{"formula": "ScLi2IO6", "sg": "R3", "case": "O(i) defect", "xc": "r²SCAN with HSE06 band edges", "(2+/+) defect level above the top of the valence band [eV]": 1.32, "(2+/+) defect level below the bottom of the conduction band [eV]": 3.34, "(+/0) defect level above the top of the valence band [eV]": 1.50, "(+/0) defect level below the bottom of the conduction band [eV]": 3.17, "(0/2−) defect level above the top of the valence band [eV]": 3.49, "(0/2−) defect level below the bottom of the conduction band [eV]": 1.17}
{"formula": "CuRhMg4(101) slab", "sg": "I422", "case": "top layer Mg, then Cu", "xc": "DFT (r2SCAN)", "work function [eV]": 3.64}
{"formula": "Ga6NiCa(102) slab", "sg": "P4/mmm", "case": "top layer Ga, then 2 Ga", "xc": "DFT (r2SCAN)", "mean in-plane tensile surface stress [N/m]": 1.1}
{"formula": "AlTi4C3(0001) slab", "sg": "P63/mmc", "case": "top layer Ti, then C and, on the other side, top layer Al, then Ti", "xc": "DFT (r2SCAN)", "mean specific surface energy [J/m2]": 2.13, "mean tensile surface stress averaged over in-plane directions [N/m]": 1.3}
{"formula": "AgBF4 (silver fluoborate)", "sg": "Pnma", "case": "(100) slab, top layer F, then Ag", "xc": "DFT (r2SCAN)", "mean in-plane tensile surface stress [N/m]": 0.4}
{"formula": "C18H10Cl8CuF4N2S2(001) slab", "sg": "P-1", "case": "top layer Cl (out of CCl), then H, H (out of CH), CuC (out of CuC2), C (out of CH), N and C, from the bulk band edges", "xc": "hybrid DFT (HSE06)", "VBM depth below vacuum [eV]": 7.15}
{"formula": "CaGa2O4", "sg": "P21/c", "case": "Ga vacancy, site 4e at 0.3 0.1 0.89", "xc": "r²SCAN with HSE06 band edges", "remark": "further charges may be stable", "300 K emission peak width (FWHM) for capture of a VBM hole by the -3 charge state [eV]": 0.58}
{"formula": "orthorhombic zinc silicon nitride", "case": "N(Si) defect", "xc": "r²SCAN with HSE06 band edges", "(2−/3−) defect level above the top of the valence band [eV]": 4.65, "(2−/3−) defect level below the bottom of the conduction band [eV]": 0.21}
{"formula": "Cu2Ga2Te3S", "sg": "C2", "case": "V on Cu's site, in the growth that favours it most", "xc": "r²SCAN+rVV10 with HSE06 band edges", "E_form (EF at midgap) [eV]": 1.83}
{"formula": "C24H24Cl6Cu2N4O8", "sg": "P-1", "case": "(010) surface, ending in 2 N (out of N2Cl) over half a plane of H, C2H (out of C3OH), H, C, C, H (out of HCl), C, C (out of CH), 2 H (out of CH2), CH, C (out of CH), CH (out of CH2) and CH, from the bulk band edges", "xc": "r²SCAN+rVV10", "VBM depth below vacuum [eV]": 5.49}
{"formula": "wurtzite gallium mononitride", "sg": "P63mc", "case": "nearest-neighbor Mg(Ga)–Be(Ga) pair", "xc": "hybrid DFT (HSE06)", "remark": "shallow levels aren't counted", "lowest stable q [e]": -2}
{"formula": "Sn2Cu2Eu(100) slab", "sg": "C2/m", "case": "top layer half a layer of Eu, then Sn", "xc": "DFT (r2SCAN)", "site-projected magnetic moment of the outermost Eu atoms [μB]": 6.86}
{"formula": "Gd2GeO5(001) slab", "sg": "Pnma", "case": "top layer O, then Gd, from the bulk band edges", "xc": "DFT (r2SCAN)", "EA [eV]": 1.63}
{"formula": "3C-carborundum", "sg": "F-43m", "case": "Si(i) defect, growth conditions giving the lowest defect formation energy", "xc": "r²SCAN with HSE06 band edges", "remark": "further charges may be stable", "E_form (EF at midgap) [eV]": 6.76}
{"formula": "Cd0.25Zn0.75GeAs2", "sg": "I-42d", "case": "random alloy", "xc": "hybrid DFT (HSE06)", "calculated electronic band gap [eV]": 0.92}
{"formula": "Si5O(PO4)6", "sg": "R-3", "case": "interstitial H, in the growth that favours it most", "xc": "r²SCAN with HSE06 band edges", "E_form (EF at midgap) [eV]": 1.98}
{"formula": "GaIrCa2", "sg": "R3m", "xc": "r²SCAN+rVV10", "DOS at EF with SOC [per eV per atom]": 0.58}
{"formula": "MgBi2O5", "sg": "Pbca", "case": "H(i) defect, chemical potentials set by the host's decomposition products", "xc": "r²SCAN with HSE06 band edges", "remark": "further charges may be stable", "energy of formation for net charge +1 with the electron chemical potential at the VBM [eV]": -0.94, "energy of formation for net charge -1 with the electron chemical potential at the VBM [eV]": 2.52}
{"formula": "NaCl-type terbium(III) nitride(311) slab", "case": "top layer half a layer of Tb, then N", "xc": "DFT (r2SCAN)", "γ_surf [J/m2]": 1.85}
{"formula": "NbSn2", "sg": "Fddd", "case": "(001) surface, ending in 2 Sn over Sn", "xc": "DFT (r2SCAN)", "work function [eV]": 4.79}
{"formula": "Pb0.75Cr0.25S", "sg": "Fm-3m", "case": "random alloy", "xc": "r²SCAN+rVV10", "mean absolute spin magnetic moment within Cr atomic spheres [μB]": 3.42}
{"formula": "Mg5Se4S", "sg": "Immm", "case": "(001) surface, ending in half a plane of MgSe over Se, from the bulk band edges", "xc": "hybrid DFT (HSE06)", "VBM depth below vacuum [eV]": 5.59}
{"formula": "CsSbF4", "sg": "Pbam", "case": "Te on Sb's site, site 4g at 0.03 0.37 0, in the growth that favours it most", "xc": "r²SCAN with HSE06 band edges", "remark": "further charges may be stable", "energy of formation for net charge +1 with the electron chemical potential at the VBM [eV]": -1.89, "energy of formation for net charge 0 with the electron chemical potential at the VBM [eV]": 1.90, "energy of formation for net charge -1 with the electron chemical potential at the VBM [eV]": 4.46}
{"formula": "hafnon (hafnium(IV) silicate)", "case": "nearest-neighbor P(Si)–La(Hf) pair", "xc": "hybrid DFT (HSE06)", "pair binding energy (> 0 is attractive) for Fermi level at the valence band maximum [eV]": -0.25, "pair binding energy (> 0 is attractive) for Fermi level in the middle of the gap [eV]": 0.52, "pair binding energy (> 0 is attractive) for neutral pair from neutral constituents [eV]": 6.67}